Calculated properties

Within TASK on r²SCAN geometries, GaAs:Ge (F-43m, N_Ge = 6.9×10²⁰ cm⁻³, 3.12% of As sites) (periodic array of neutral dopants, at the undoped r2SCAN lattice, no spin-orbit coupling) (remark: not checked against measurements) is found to have a Fermi energy below the valence band edge for jellium doping of the pure host to the same hole density of 0.235 eV.
Within r²SCAN+rVV10, HfO2 in the tetragonal P42/nmc structure with Eu replacing 12.5% of the cations, charge-balanced by vacancies on 3.12% of the O sites (stress-free, one quasi-random Hf28Eu4O62 cell) (remark: not checked against measurements; the tetragonal cell is distorted, and is tetragonal only on average) is found to have a B_VRH of 214 GPa and an arithmetic mean of the Voigt and Reuss shear moduli of 75 GPa.